First-principles data

According to PBEsol, an isolated Co adatom on Al(111) with 25% In in the top layer (remark: not checked against measurements; the adatom is metastable, as it's lower once it enters or rearranges the surface; functionals disagree on its spin; the added element's arrangement is assumed) has a minimum activation energy for surface diffusion by hopping of 0.751 eV and a surface exchange barrier of 0.357 eV. At the RPBE on r2SCAN+rVV10 geometries level, a zero-bias MIM junction of FE ZrO₂(001) (Pca2_1) with W(110) on both sides (8 cation planes, bcc W electrodes strained to the film, abrupt interfaces, single domain, P relative to cubic fluorite, top interface with 1/2 O removed and 1/2 F added per outermost cation, P pointing toward the top interface) (remark: not checked against measurements) shows an electron barrier shift ΔΦe at the upper interface (nonstoichiometric minus stoichiometric) of -0.37 eV. According to r²SCAN, Co on the Si site at the (011) twin boundary in MnP-type NiSi (solute coverage of 1.51 nm⁻²) (remark: not checked against measurements; the solute's site lies off the boundary plane) has a segregation energy relative to the equivalent site in bulk NiSi (negative if bound), most stable site of 0.14 eV. According to LC-ωPBE-D3(BJ)/SMD//B3LYP-D4, neutral aqueous hydrolysis of Ge(SiH₃)(OH)₂–SiH₃ (a cluster mimicking SiGe) at the Ge–Si bond (1 extra explicit H2O, pure water with no added etchant, direct, adduct-free) (remark: this method missed its lab check) has a reactant-complex free energy at 25 °C, referenced to the free reactants of 17.0 kJ mol⁻¹, a transition-state free energy relative to infinitely separated reactants at 25 °C (Ge–O bond forms as Ge–Si bond breaks, with H transfer) of 178.0 kJ mol⁻¹ and a relative Gibbs energy of the post-reaction complex (25 °C, separated reactants as zero) of -4.7 kJ mol⁻¹. At the r2SCAN-D4//ωB97X-D3(BJ) level, the gas-phase protolysis AlH(CH3CH(CH3)O)(CH3) + H2 → AlH2(CH3CH(CH3)O) + CH4 (remark: the same calculation in ωB97M-V missed its lab check on activation energies) shows an activation enthalpy at 298 K relative to the separated reactants on the singlet surface of 111.4 kJ mol⁻¹. According to PBEsol, S diffusion along the coincidence interface of Rh(111) with N-terminated TiN(111) (matched at 16:13 surface cells, rotated by 13.9°, TiN strained by -0.4% and -0.4%) (remark: the same calculation in r2SCAN missed its lab check; an idealized interface) has an energy change on segregation from the lowest-energy site in bulk Rh (negative if energetically favourable) of -1.02 eV. According to rev-vdW-DF2//r2SCAN+rVV10, initially clean Si(111)-(2×2) adatom–rest-atom surface after adsorption of 7.8 Br atoms per nm² (A = 1.53 nm² per surface cell) (remark: a rebuilt layer, which a real surface needn't reach; r2SCAN+rVV10 missed its lab check on level shifts) has a vacuum potential energy step change from the unmodified surface, relative to the deep-slab potential of 0.58 eV. According to LAK on r2SCAN+rVV10 geometries, γ-InSe (R3m) doped with Ge on 2% of the In sites (3.4×10²⁰ cm⁻³) (bulk layered material, dopants in the neutral charge state, periodically repeated, on the site beside 3 Se and 1 In above the midplane of its layer (along z), pristine-host r2SCAN+rVV10 cell, 3m point symmetry, without SOC) (remark: not checked against measurements; another form is close in energy, and other methods may prefer it; the conduction band edge is ill-defined) has a lowest majority-spin CBM sublevel shift (doped minus undoped) of -0.457 eV, a spectral weight of the lowest majority-spin level of the split conduction band minimum of 31 %, a dopant-induced energy shift of the second-lowest level arising from conduction-band-edge splitting in the majority-spin channel of 0.133 eV and a spectral weight of the second-lowest CBM-derived level (majority spin) of 68 %. At the r2SCAN+rVV10 level, ZrCl₄ on mixed Cl/NH-terminated β-Si₃N₄(0001), 6.0 Cl and 6.0 NH per nm² (molecular adsorption, coverage 0.67 nm⁻²) shows an E_def(surface) of 0.00 eV, an adsorbate contribution to the deformation energy of 0.00 eV, an adsorbate-surface interaction energy relative to the deformed fragments of -0.34 eV, a ΔEc,nl on adsorption (nonlocal dispersion term) of -0.25 eV, a change in zero-point energy upon adsorption of 0.01 eV and a maximum harmonic frequency of the adsorbate of 424 cm⁻¹. At the r2SCAN+rVV10 level, the etch step *Ti + *OH + HF(g) → *Ti-F + H2O(g) (HF turning OH into H2O; once the site has reacted with 1 HF) on adsorbate-free rutile-type TiO₂(110) (A = 1.15 nm² per surface cell) (remark: sensitive to the slab's thickness) shows a ZPE correction to the reaction energy (separated reactants → separated products) of 0.03 eV. At the PBEsol level, the band of the antisymmetric deformation of CH3 bonded to Si (the higher in wavenumber of 2 such; one mode per cell) at the reacting site after the step SiMe3Cl → SiMe3* + Cl* on bare α-Al2O3(0001) (1.4 nm² cell) (remark: not checked against measurements; other bonds also changed, which the equation doesn't show; the product may have lower forms; rough, from few k-points) shows an infrared band strength per cell, summed over the two in-plane axes of 2.7 km/mol. According to HISS, a substitutional chlorine impurity (Cl_O) in an amorphous oxide of In and Zn in the atomic ratio 1:3 (at an O site with original Zn–O bond lengths of 1.92, 1.96, 1.99 and 2.02 Å) (remark: a learned potential made the glass; not checked against measurements; one site in one model) has a Fermi level, counted upwards from the conduction band minimum, at which the ion takes two electrons and parts into a neutral O vacancy and a distant ion (charge +1) of 1.14 eV. According to r2SCAN with a full core hole, an O atom (neighbours In at 2.10 Å (which has 5 O), In at 2.26 Å (6 O), In at 2.27 Å (6 O), In at 2.35 Å (6 O)) in In₂O₃ (amorphous) (defect-free, melt-quenched sample 7, broadened by 1 eV, energy scale aligned to the experimental peak of ZnO) (remark: not checked against measurements; a learned potential made the glass) has an O K-edge XAS peak cross-section (1st of 3 peaks) of 1.17 Mb, a X-ray absorption cross-section σ at the 2nd of 3 O K-edge peaks of 0.59 Mb and a maximum cross-section of the 3rd of 3 peaks in the O K-edge absorption spectrum of 0.85 Mb. At the B3LYP-D4/C-PCM level, the fourth transition state in the aqueous oxidation of the Si-H bond of SiH(NH2)2-H (a cluster model of hydrogen-rich nitride or polysilazane) by H2O2 (3 further explicit waters, etchant at 1 mol/L, multistep oxidation; at this point: 3 H transfers) shows an internuclear distance of the scissile Si–H bond to the leaving group of 1.492 Å and an imaginary-mode frequency νi (magnitude) of 709 cm⁻¹. At the RPBE//rev-vdW-DF2 level, the dissociation of adsorbed Si₂H₆ into adsorbed SiH₃SiH₂ and H on the Si/Ti-terminated Ti₅Si₃(0001) surface (remark: the program warned about an electronic state; the barrier may be too low, as DFT didn't follow the whole path; it probably has a faster way to split) shows an energy barrier for the surface reaction from the adsorbed initial state of 0.31 eV and a saddle-point energy with respect to the gaseous reactant of -1.37 eV. At the DD-PBE0 on HSE06 geometries level, P replacing Si neighboring Ti replacing Si (P_{Si}–Ti_{Si}) in 4H-SiC (4H polytype, charge 0, spin 1/2, on the quasi-cubic site of Si and the quasi-cubic site of Si, about C1 symmetry, nucleus: Si with 4 C at 1.84 to 1.89 Å, 3.09 Å from the atom with the most spin) (remark: the isotropic part lacks core polarization) shows an A_iso(²⁹Si) of -26.0 MHz and a ²⁹Si anisotropic hyperfine parameter b (with A∥ = a + 2b) of -1.88 MHz. According to HSE06 on r2SCAN geometries, interstitial Ag in amorphous Al₃O₃N (total charge 0, sample mean over the set of cells) (remark: not checked against measurements; a learned potential made the glass) has a barrier to diffuse 10 Å from its lowest-energy site of 2.28 eV. According to LC-ωPBE-D3(BJ)/SMD//B3LYP-D4 with no outer waters, the ligand exchange [VO(H₂O)₅]²⁺ + C₅H₇O₂⁻ ⇄ [VO(C₅H₇O₂)(H₂O)₃]⁺ + 2 H₂O in aqueous medium (ligand, in any protonation state: acetylacetonate) (remark: the same calculation in ωB97M-V/SMD missed its lab check; the method's mean absolute error on like measurements is 10.4 log units) has a binding constant expressed as log10 K at 25 °C of 23.5. According to LAK on r2SCAN geometries, GaSb:S (F-43m, N_S = 5.5×10²⁰ cm⁻³, 3.12% of Sb sites) (periodic dopant array, charge state q = 0, cell fixed to the undoped r2SCAN+rVV10 lattice, no SOC) (remark: not checked against measurements; the sampled k-points may miss some valleys) has an EF − EC (undoped host with the same number of electrons in jellium) of 0.462 eV. According to rev-vdW-DF2, inward transport of sulfur atoms at the (111)-oriented palladium surface (1.7 × 10¹⁴ S atoms/cm², from the preferred adsorption site to the preferred site up to 2.15 Å below the surface) (remark: not checked against measurements) has an overall energy barrier without zero-point correction of 1.70 eV, a barrier zero-point correction ΔZPE of -0.01 eV and a pre-exponential factor at 300 °C of 4.6e+12 s⁻¹. According to HSE06 ΔSCF on r2SCAN+rVV10 geometries, a C atom (bonded to 2 F and C) of intact adsorbed hexafluorobutadiene on clean (101̄0)-oriented AlN surface (surface coverage 1.08 nm⁻²) (remark: its lab check passed, but had no case like this; at best metastable, as a reacted form is lower; less sure, as electrons probably drifted into a level that the hole pulls down) has a C 1s binding energy (referenced to the vacuum level of the adsorbate-free surface, calibrated to one measured line) of 294.90 eV. According to LDA on r2SCAN+rVV10 geometries, the short-circuited Pt/o-Hf₀.₅Zr₀.₅O₂/Pt heterostructure (polar Pca2_1 phase, all layers (111)-oriented) (6 cation planes thick, ordered alloy, fcc Pt strained to fit the film, abrupt single-domain model, polarization counted from cubic fluorite, with 1 O removed for each outermost cation at its top interface, at the top electrode) (remark: the same calculation in r2SCAN+rVV10 missed its lab check; an electrode reconstructed; includes any change in the interface's bonding) has an n-type SBH difference between polarization states (away from minus toward the electrode) of 0.38 eV. According to r2SCAN+rVV10 on rescaled rev-vdW-DF2 geometries, Nb in place of one Ru atom in the top plane of the Ru(10-11) surface (remark: the same calculation in rev-vdW-DF2 missed its lab check on pure metals) has a Nb-for-Ru substitution energy vs. solid niobium and ruthenium of -1.04 eV and a segregation energy relative to the equivalent site 4.4 Å below the surface (negative if this site is favored) of -0.40 eV. According to LAK on r2SCAN geometries, an O atom (bonded to 2 In and 1 Ga; 3.91 Å from the defect) at interstitial H (charge +1; as a hydroxyl; nearest metals Ga at 2.4 Å, Ga at 2.4 Å, Ga at 2.4 Å, In at 2.8 Å and In at 2.9 Å) in amorphous In-Ga oxide (In:Ga = 2:1) (remark: such values missed their lab check; a learned potential made the glass) has an oxygen-17 quadrupolar coupling C_Q of 4.90 MHz.